| crystal | space group | system | theory | result |
|---|---|---|---|---|
| AuGaO₂ | R3̄m | (011̄2)-oriented surface, top layer O, then AuGa | r2SCAN | perpendicular relaxation of the outermost oxygen atoms away from the slab's central plane -0.05 Å |
| CeRu₂P₂ | I4/mmm | (103)-oriented surface, top layer Ru, then P | r2SCAN | perpendicular relaxation of the outermost ruthenium atoms away from the slab's central plane -0.43 Å |
| Ca₄GeSe₅ | I4 | (130)-oriented surface, top layer Ca₄GeSe₅, then Ca₄GeSe₅ | r2SCAN+rVV10 | perpendicular relaxation of the outermost selenium atoms away from the slab's central plane 0.02 Å; perpendicular relaxation of the outermost calcium atoms away from the slab's central plane -0.08 Å; perpendicular relaxation of the outermost germanium atoms away from the slab's central plane -0.20 Å |
| Ag₂ZnZr₂F₁₄ | C2/m | (100)-oriented surface, top layer F (out of AgF₃), then AgF₂ (out of AgF₃) and Zr | r2SCAN | perpendicular relaxation of the outermost fluorine atoms away from the slab's central plane 0.02 Å |
| FeCo3 | P4/mmm | (100) surface, ending in half a plane of Co over FeCo | r2SCAN | perpendicular relaxation of the outermost cobalt atoms away from the slab's central plane -0.25 Å |
| Ag₃Sn | I4/mmm | (101)-oriented surface, top layer a half layer of Ag, then Ag and Sn | r2SCAN | perpendicular relaxation of the outermost silver atoms away from the slab's central plane -0.46 Å |
| K2NaInSb2 | Cmce | (110) surface, ending in K over Sb and Na | r2SCAN+rVV10 | perpendicular relaxation of the outermost potassium atoms away from the slab's central plane -0.08 Å |
| Eu₂PdH₄ | Pnma | (001)-oriented surface, top layer EuPdH, then H | r2SCAN | perpendicular relaxation of the outermost hydrogen atoms away from the slab's central plane -0.09 Å; perpendicular relaxation of the outermost europium atoms away from the slab's central plane -0.19 Å; perpendicular relaxation of the outermost palladium atoms away from the slab's central plane -0.28 Å |
| ScHf₂Zr₃N₆ | C2/m | (131)-oriented surface, top layer ScHf₂Zr₃N₆, then ScHf₂Zr₃N₆ | r2SCAN | perpendicular relaxation of the outermost nitrogen atoms away from the slab's central plane 0.04 Å; perpendicular relaxation of the outermost zirconium atoms away from the slab's central plane -0.11 Å; perpendicular relaxation of the outermost hafnium atoms away from the slab's central plane -0.12 Å; perpendicular relaxation of the outermost scandium atoms away from the slab's central plane -0.06 Å |
| Sr2Mn2O5 | Pbam | (100) surface, ending in half a plane of O over O and SrO | r2SCAN+U | perpendicular relaxation of the outermost oxygen atoms away from the slab's central plane -0.48 Å |
| lithium orthogermanate (Li₄GeO₄) | Cmcm | (111)-oriented surface, top layer O, then Li and 2 Li | r2SCAN | perpendicular relaxation of the outermost oxygen atoms away from the slab's central plane 0.02 Å |
| TaTe₃ | Cmcm | (041)-oriented surface, top layer Te, then Te, Ta and Te | r2SCAN+rVV10 | perpendicular relaxation of the outermost tellurium atoms away from the slab's central plane -0.17 Å |
| lead titanate (PbTiO₃) | P2/c | (110)-oriented surface, top layer O, then PbTi | r2SCAN | perpendicular relaxation of the outermost oxygen atoms away from the slab's central plane -1.00 Å |
| NdGa2 | P6/mmm | (10-11) surface, ending in Ga over Nd | r2SCAN | perpendicular relaxation of the outermost gallium atoms away from the slab's central plane -0.15 Å |
| Zr₆CuO | P1̄ | (121)-oriented surface, top layer 2 Zr, then Zr₂CuO | r2SCAN | perpendicular relaxation of the outermost zirconium atoms away from the slab's central plane -0.11 Å |
| Na₃GaB₄O₉ | P2₁/m | (120)-oriented surface, top layer O, then O, Na and B | r2SCAN | perpendicular relaxation of the outermost oxygen atoms away from the slab's central plane -0.77 Å |